DFT results

Within HSE06-D3(BJ) on r2SCAN+rVV10 geometries, a bilayer of α-In2Se3 (fourfold side up) on α-In2Se3 (fourfold side down) in AbBcA AcBbA stacking (P⊥ = 8 GPa, sites bottom → top, anions uppercase) (remark: not checked against measurements; a layer's own planes slip at some shifts, so it may keep its form only by symmetry; the stacking is a saddle in r2SCAN+rVV10 once the layers' own planes may shear; sensitive to the layer spacing, which this method didn't relax) is found to have an energy (enthalpy) relative to AbBcA BaCcB stacking of 744.95 meV per unit cell.